Task: estimate the r²SCAN result for monoclinic calcium potassium iodide CaK2I4 (space group No. 12).
Answer: compression modulus 12 GPa

Q: What does HSE06+D3 give for rhombohedral Sr2SI2 (space group No. 166)?
A: The compression modulus is 15 GPa.

Q: What does SevenNet-0 (machine-learned potential) give for orthorhombic CeAuOS (space group No. 67)?
A: The compression modulus is 70 GPa.

Q: What does PET-OMat-S (machine-learned potential) give for tetragonal intermetallic Sc5Co4Pb (space group No. 123)?
A: The compression modulus is 89 GPa.

Q: What does PET-OMat-S (machine-learned potential) give for RuCo3Al4 (space group P4/mmm)?
A: The compression modulus is 178 GPa.

Task: estimate the PET-OMat-S (machine-learned potential) result for GeSi5 (space group R32).
Answer: compression modulus 79 GPa

Task: estimate the r²SCAN result for post-perovskite CaPtO3.
Answer: compression modulus 170 GPa

Q: What does SevenNet-0 (machine-learned potential) give for tetragonal intermetallic Sc4MgZnGa2 (space group No. 123)?
A: The compression modulus is 72 GPa.